Simulation summary

[binary-encounter-Bethe (BEB) theory on G0W0 levels//ωB97X-D3(BJ)] gaseous PH, name: phosphorus monohydride (remark: not checked against measurements): total electron-impact ionization cross section at 100 eV = 3.94 Å², total electron-impact ionization cross section at 200 eV = 2.85 Å², total electron-impact ionization cross section at 500 eV = 1.56 Å², total electron-impact ionization cross section at 1000 eV = 0.914 Å²
[binary-encounter-Bethe (BEB) theory on G0W0 levels//ωB97X-D3(BJ)] gaseous WO2(OtBu)2, name: bis(tert-butoxo)dioxotungsten (remark: not checked against measurements): total electron-impact ionization cross section at 100 eV = 32.9 Å², total electron-impact ionization cross section at 200 eV = 26.8 Å², total electron-impact ionization cross section at 500 eV = 16.1 Å², total electron-impact ionization cross section at 1000 eV = 9.85 Å²
[binary-encounter-Bethe (BEB) theory on G0W0 levels//ωB97X-D3(BJ)] gaseous BCl2(NHMe), name: dichloro(methylamino)borane (remark: not checked against measurements): total electron-impact ionization cross section at 100 eV = 13.4 Å², total electron-impact ionization cross section at 200 eV = 10.4 Å², total electron-impact ionization cross section at 500 eV = 6.05 Å², total electron-impact ionization cross section at 1000 eV = 3.65 Å²
[binary-encounter-Bethe (BEB) theory on G0W0 levels//ωB97X-D3(BJ)] gaseous WOCl4(py), name: tetrachlorooxo(pyridine)tungsten (remark: not checked against measurements): total electron-impact ionization cross section at 100 eV = 31.9 Å², total electron-impact ionization cross section at 200 eV = 25.2 Å², total electron-impact ionization cross section at 500 eV = 14.7 Å², total electron-impact ionization cross section at 1000 eV = 8.92 Å²